{"formula": "PbSiGe4", "sg": "Cc", "xc": "SCAN", "remark": "doubtful: it includes the strain energy of another functional's geometry", "mixing energy relative to PbGe2 and SiGe2 in the Imm2 structure [meV per atom]": 20.45}